* Ca₃VN₃ (space group Cmcm, No. 63), (001) facet, top layer Ca₃VN₃, then Ca₃VN₃, from the bulk band edges: DFT-r2SCAN ionization potential 3.37 eV